DFT results

HSE12 run on β-OPb (Pbcm, orthorhombic) finished: calculated energy band gap = 3.2 eV [measured: band gap = 2.8 eV (massicot)]
HSE06 run on B2NP (Pmn21) finished: calculated energy band gap = 1.2 eV
HSE12+SOC run on Al3Ir2Pd (P4/mmm, tetragonal), on the lattice of Ir2PdGa3 finished: calculated energy band gap = 0.0 eV
DD-r²SCANH run on Cd2Mg2SSe5Zn2 (C2, monoclinic) finished: calculated energy band gap = 2.9 eV
HSE12 run on CoNbPtSi2 (I-4m2, tetragonal) finished: calculated energy band gap = 0.0 eV
RS-DDH run on NbIO4F2 (P1) finished: calculated energy band gap = 5.1 eV
HLE17 run on ordered Sc0.75Ga0.25N (Pmmm, orthorhombic), +2.4% biaxial strain in the (010) plane finished: calculated energy band gap = 0.9 eV
PBEsol+U run on Ag2CoSnS4 (I-42m) finished: calculated energy band gap = 0.5 eV
LDA run on BaCl4 (P-1, triclinic) finished: calculated energy band gap = 2.4 eV
DD-RSH-CAM run on Cs2Sb2STe2Se (P1) finished: calculated energy band gap = 2.4 eV
SCAN run on BaBeO4Sn (Cm, monoclinic) finished: calculated energy band gap = 3.3 eV
M06-SX run on Cu4NbRh (F-43m, cubic) finished: calculated energy band gap = 0.0 eV